RPBE gives carbon diffusing along a symmetric Σ3 (112)[1-10] tilt boundary in FCC copper (remark: the same calculation in r2SCAN missed its lab check) an energy change on segregation from the lowest-energy site in bulk Cu (negative if energetically favourable) of -0.40 eV.